Calculated properties

compound; system; functional; remark; energy relative to the polar orthorhombic Pca2_1 phase [meV per formula unit]
ZrO2 in the antipolar Pbca structure, dual-substituted on the cation sublattice with 6.25% In and 6.25% Ta; zero stress, one Zr28In2Ta2O64 special quasirandom structure (SQS); LDA; not checked against measurements; -12.1
monoclinic HfO2 (space group P21/c) with silicon at a cation fraction of 12.5% filling one adjacent cation plane after another, the planes being normal to the polar phase's a axis; σ = 0, Hf28Si4O64 supercell; HSE06 on r²SCAN+rVV10 geometries; not checked against measurements; -47.6
tetragonal polymorph of ZrO2 (P42/nmc) with carbon replacing 3.12% of the host cations; zero stress, one Zr31CO64 special quasirandom structure (SQS); HSE06 on r²SCAN+rVV10 geometries; the same calculation in r2SCAN+rVV10 missed its lab check; 28.3
HfO2 in the antipolar Pbca structure, dual-substituted on the cation sublattice with 12.5% Sc and 12.5% Ta; zero stress, one Hf24Sc4Ta4O64 special quasirandom structure (SQS); r²SCAN+rVV10; not checked against measurements; -18.9
antipolar orthorhombic (Pbca) ZrO2 with Zn on 3.12% of the cation sites and compensating vacancies on 1.56% of the O sites; stress-free, one quasi-random Zr31ZnO63 cell; LDA; not checked against measurements; -8.5
antipolar orthorhombic HfO2 (Pbca) with 6.25% of the cations replaced by Al and 3.12% of the anions by F; zero stress, one Hf30Al2O62F2 special quasirandom structure (SQS); r²SCAN+rVV10; not checked against measurements; -3.6
tetragonal (P42/nmc) Hf0.5Zr0.5O2 co-doped with 12.5 at.% Y and 12.5 at.% Ta (cation basis); zero stress, one Hf12Zr12Y4Ta4O64 special quasirandom structure (SQS); r²SCAN+rVV10; this method missed its lab check; 3.6
antipolar Pbca phase of Hf0.5Zr0.5O2 with 6.25% Ti substitution on the cation sublattice; zero stress, one Hf15Zr15Ti2O64 special quasirandom structure (SQS); PBEsol; not checked against measurements; -11.5
t-ZrO2 (space group P42/nmc) co-doped with 12.5% La and 6.25% Ce on cation sites plus 3.12% compensating V_O per O site; zero stress, one Zr26La4Ce2O62 special quasirandom structure (SQS); LDA; "the same calculation in r2SCAN+rVV10 missed its lab check; the polar phase is strongly distorted; the tetragonal cell is distorted, and is tetragonal only on average"; -31.4
Er-doped, O-deficient tetragonal HfO2 (P42/nmc) with Er on 12.5% of cation sites and compensating vacancies on 3.12% of O sites; zero stress, one Hf28Er4O62 special quasirandom structure (SQS); r²SCAN+rVV10; "this method missed its lab check; the tetragonal cell is distorted, and is tetragonal only on average"; -6.8
tetragonal Hf0.5Zr0.5O2 (P42/nmc) doped with nitrogen on 3.12% of the anion sites, charge-balanced by oxygen vacancies on 1.56% of the O sites; zero stress, one Hf16Zr16O61N2 special quasirandom structure (SQS); r2SCAN; the same calculation in r2SCAN+rVV10 missed its lab check; 33.3
P21/c ZrO2 with 6.25% of the cations replaced by Dy, charge-balanced by O vacancies at 1.56% site concentration; zero stress, one Zr30Dy2O63 special quasirandom structure (SQS); r²SCAN+rVV10; not checked against measurements; -24.9
t-ZrO2 (space group P42/nmc) co-doped with 3.12% Al and 3.12% Ga on cation sites plus 1.56% compensating V_O per O site; zero stress, one Zr30AlGaO63 special quasirandom structure (SQS); r²SCAN+rVV10; this method missed its lab check; -6.2
monoclinic (P21/c) Hf0.25Zr0.75O2 with Ce on 3.12% of the cation sites; stress-free, one quasi-random Zr24Hf7CeO64 cell; r2SCAN; not checked against measurements; -46.3
antipolar orthorhombic (Pbca) ZrO2 with Sc on 6.25% of the cation sites, compensating vacancies on 1.56% of the O sites and uncompensated vacancies on 1.56% of the O sites; stress-free, one quasi-random Zr30Sc2O62 cell; HSE06 on r²SCAN+rVV10 geometries; not checked against measurements; -2.6
La,Al-codoped m-HfO2 (P21/c), 6.25% La and 6.25% Al per cation site, compensating V_O on 3.12% of O sites; zero stress, one Hf28La2Al2O62 special quasirandom structure (SQS); r²SCAN+rVV10; "not checked against measurements; the polar phase is strongly distorted"; -19.0
tetragonal (P42/nmc) Hf0.5Zr0.5O2 with Al on 6.25% of the cation sites, Si on 3.12% of the cation sites and compensating vacancies on 1.56% of the O sites; stress-free, one quasi-random Zr15Hf14Al2SiO63 cell; r2SCAN; "the same calculation in r2SCAN+rVV10 missed its lab check; the polar phase is strongly distorted; the tetragonal cell is distorted, and is tetragonal only on average"; -39.2
nonpolar orthorhombic Pbcn polymorph of ZrO2 at cation fractions of 12.5% In and 12.5% Ta; zero stress, one Zr24In4Ta4O64 special quasirandom structure (SQS); r²SCAN+rVV10; not checked against measurements; 54.5
Y,Ti-codoped m-Hf0.5Zr0.5O2 (P21/c), 6.25% Y and 3.12% Ti per cation site, compensating V_O on 1.56% of O sites; zero stress, one Zr15Hf14Y2TiO63 special quasirandom structure (SQS); LDA; not checked against measurements; -38.2
antipolar Pbca polymorph of Hf0.5Zr0.5O2 co-substituted with gadolinium (12.5% of metal sites) and titanium (6.25% of metal sites) and compensated by oxygen vacancies (3.12% of oxygen sites); zero stress, one Hf13Zr13Gd4Ti2O62 special quasirandom structure (SQS); LDA; "not checked against measurements; the polar phase is strongly distorted"; 2.1
antipolar orthorhombic (Pbca) Hf0.5Zr0.5O2 with Y on 12.5% of the cation sites, Ce on 6.25% of the cation sites and compensating vacancies on 3.12% of the O sites; stress-free, one quasi-random Hf13Zr13Y4Ce2O62 cell; PBEsol; "not checked against measurements; the polar phase is strongly distorted; a more distorted form of the stress-free polar phase is lower"; 7.5
Al-Nb co-doped m-ZrO2 (P21/c), 12.5 cat% Al and 12.5 cat% Nb; zero stress, one Zr24Al4Nb4O64 special quasirandom structure (SQS); r2SCAN; not checked against measurements; -48.7
Pb-doped Pbcn Hf0.5Zr0.5O2 (3.12 cat.% Pb) with compensating O vacancies on 1.56% of O sites; zero stress, one Zr16Hf15PbO63 special quasirandom structure (SQS); HSE06 on r²SCAN+rVV10 geometries; not checked against measurements; 31.0
monoclinic (P21/c) ZrO2 with Lu on 6.25% of the cation sites and compensating vacancies on 1.56% of the O sites; stress-free, one quasi-random Zr30Lu2O63 cell; r²SCAN+rVV10; not checked against measurements; -29.8